DFT results

When Ba1 Bi1 Mg2 Sb1 (P2/m, no. 10) is calculated with a model fitted to full electron-phonon transport (PBEsol, on bands fitted to HSE06's, with spin-orbit coupling), the peak thermoelectric power factor for electron doping is 13 μW/(cm K²).